First-principles data

Q: What does r2SCAN+SOC give for Ti$_{2}$IrRh$_{9}$ [P4/mmm]?
A: The density of states within about 0.4 eV of the Fermi level is 0.847 states/eV per atom.

Task: estimate the MACE-MPA-0 (machine-learned potential) result for WTiSi$_{2}$ [Pmn2$_{1}$] (remark: doubtful: it relaxed to a cell whose proportions differ from the given one's by over 8%).
Answer: energy of formation -0.38 eV/atom

Q: What does HSE06 give for the (10$\bar{1}$1) surface plane of MgCu$_{6}$Zn$_{6}$ [P6/mmm] (3.8 Å thick layer)?
A: The density of states within about 0.2 eV of the Fermi level is 0.276 states/eV per atom.

Q: What does LDA give for ordered InSe$_{0.75}$S$_{0.25}$ [P2/m]?
A: The calculated band gap is 0.40 eV.

Q: What does r²SCAN give for Li at the Ag position (next to 10 Ag and 2 Pt) in PtAg$_{8}$ [I4/mmm] (sublattice concentration 1/24)?
A: The lattice constant a is 8.626 Å, the lattice constant c is 4.080 Å, the mean distance from the doped site to its 12 nearest neighbours is 2.857 Å and the change in volume per atom is -0.629 %.

Q: What does HSE06 give for Cd at the Hg position in stannite-type Cu$_{2}$HgSiTe$_{4}$ (sublattice concentration 1/5)?
A: The calculated widest gap near the Fermi level is 1.028 eV and the calculated gap between filled and empty levels is 1.028 eV.

Task: estimate the revTPSS result for the (11-20) surface of Ba2AuO2I [R-3m] (10.8 Å film) (remark: doubtful: it includes the strain energy of another functional's geometry).
Answer: surface energy 0.39 J/m2

Task: estimate the HSE06 result for MgCd$_{3}$Zn$_{2}$Se$_{6}$ [Cm].
Answer: mean distance from Se to its 4 nearest neighbours 2.586 Å

Task: estimate the r2SCAN+rVV10 result for the (100) surface of MgCdSSe [Pmn21] (8.3 Å film).
Answer: calculated band gap 2.71 eV

Task: estimate the optB86b-vdW result for the (010) surface of Cd2P3I [C2/c] (13.9 Å film).
Answer: electron affinity 4.48 eV

Q: What does r²SCAN give for a neutral Ti vacancy defect in Ti$_{2}$CrCo [P4/mmm] (32-site supercell)?
A: The density of states within about 0.4 eV of the Fermi level is 0.734 states/eV per atom, the spin polarisation near the Fermi level is -37.21 %, the net spin moment of the cell is 14.55 μB and the largest spin moment on one atom is 2.159 μB.

Task: estimate the r2SCAN0 result for N at the O position (site 1 of 4) in K$_{3}$V$_{5}$O$_{14}$ [P31m] (sublattice concentration 1/28) (remark: doubtful).
Answer: calculated widest gap near the Fermi level 2.371 eV

Task: estimate the r²SCAN result for a thin (110)-oriented layer of Sc$_{3}$GaO (thickness ≈ 13 Å, indices referred to the ordered cell, Bi substituted for the outermost Sc).
Answer: work function 4.19 eV

Q: What does PBEsol give for YScCSe [P63mc]?
A: The energy of formation is -1.21 eV/atom.

Q: What does vdW-DF-cx give for the W_Zn defect in wurtzite-stannite CZGeS [No. 31] (1 in 4) (remark: doubtful: it includes the strain energy of another functional's geometry)?
A: The substitution energy is 2.96 eV.

Q: What does PBEsol+DMFT give for Ti$_{2}$Cr$_{2}$AlC$_{3}$ MAX phase?
A: The largest lasting moment of a d shell in the paramagnet is 0.625 μB and the largest instantaneous moment of a d shell is 2.003 μB.